First-principles data

## TiN (100), bare, tricarbonyl(trimethylenemethane)ruthenium adsorbed on a full inhibitor layer of p-toluidine (bound by toluidine → C7H8N* + ½ H2; 5.6 per nm²), 1.78 nm² periodic slab, gas held at 10 Pa
transition-state theory on rev-vdW-DF2//r2SCAN+rVV10 results
remark: not checked against measurements; its electronic state is in doubt; with estimated vibrations
log10 θeq of the intact molecule at 250 °C, neglecting reactions: -11.5

## amorphous HfO₂ film surface with an areal OH density of 6.7/nm², ZrCl4 adsorbed on a full inhibitor layer of butanethiol (bound by BuSH + OH* → C4H9S* + H2O; 3.3 per nm²), less one molecule per cell,, 1.19 nm² periodic slab, gas held at 10 Pa
transition-state theory on optB88-vdW//r2SCAN+rVV10 results
remark: not checked against measurements; one patch of a glass that a learned potential made; with estimated vibrations
log10 θeq of the intact molecule at 250 °C, neglecting reactions: 0.0